Calculated properties

With DFT-PBEsol, we obtain for BiIr2SbZr2 (P-4m2) a formation energy per atom of -0.81 eV/atom.